Simulation summary

Crystal & Space group & Case & Theory & Remark & Result \\
\hline
amorphous In-Ga-Zn oxide (In:Ga:Zn = 3:2:1) & - & O atom (bonded to 3 In and 1 Ga; 2.53 Å from the defect) at an O vacancy holding one H (charge -1; as H on metal; the missing O was bonded to 2 In and 2 Ga; nearest metals Ga at 1.6 Å, In at 2.1 Å, Ga at 2.2 Å, In at 2.8 Å and Zn at 3.4 Å) & DFT (r2SCAN) & such values missed their lab check; a learned potential made the glass; it may ionize in a larger cell; metals trap two of the electrons, and in HSE06 such forms are almost never as stable as charge +1 & NQCC C_Q for ¹⁷O 2.44 MHz; quadrupolar asymmetry 0.38 \\
AuAl2 & Fm-3m & Mn migration by the vacancy mechanism, on Al's site, paired with a vacancy of Al & optB86b-vdW on r2SCAN geometries & not checked against measurements; activation energies built on it missed their lab check & migration barrier in all three dimensions 0.94 eV; energy of the highest solute–vacancy exchange transition state above the lowest-energy solute–vacancy pair 0.94 eV \\
hexagonal TaSi$_{2}$ & No. 180 & self-supporting film (orientation (10$\bar{1}$1), thickness 0.78 nm), 20-layer slab, Si-terminated on both sides, outermost Si–Si interlayer spacing 0.67 Å before relaxation & PBEsol on rescaled r2SCAN geometries & not checked against measurements & excess energy with respect to bulk at 0 K with diamond-cubic silicon as the reference for surplus atoms 0.507 eV per atom; excess energy per unit nominal surface area at 0 K with diamond-structure silicon as the reference for surplus atoms 2.20 J/m^2 \\
Ru(0001) with 1 ML of H in fcc sites & - & F atom (in C4HF6; bonded to C; F-C 1.31 Å; one of 2 alike) of reacted hexafluorobutadiene (turned into C4HF6 (with H from the slab, on Ru)), 0.99 nm⁻² coverage & r2SCAN ΔSCF on r2SCAN+rVV10 geometries & not checked against measurements; other products may be lower & ΔE$_{B}$(F 1s) + Φ(adsorbate-free surface), relative to gaseous C$_{4}$F$_{6}$ F bonded to C at 1.31 Å -2.17 eV; initial-state part of the F 1s shift (relative to F bonded to C in gaseous C4F6, F-C 1.31 Å, after adding the adsorbate-free surface's work function) -0.06 eV; final-state (screening) part of the F 1s shift (relative to F bonded to C in gaseous C4F6, F-C 1.31 Å, after adding the adsorbate-free surface's work function) -2.11 eV \\